{"compound": "Bi1 I6 In1 Rb2", "space_group": "R-3", "system": "in the Cs2InBiI6 lattice", "method": "r2SCAN", "average nearest-neighbor distance [Å]": 3.260, "mean bond length between the Rb site and its 9 nearest neighbours [Å]": 4.198}